Calculated properties

| crystal | space group | case | method | calculated surface bandgap Eg [eV] |
|---|---|---|---|---|
| Ba₇In₂Se₆F₈ | C2/m, No. 12 | (010) surface, Ba₇In₂Se₆F₈-terminated, with Ba₇In₂Se₆F₈ beneath | r2SCAN | 1.70 |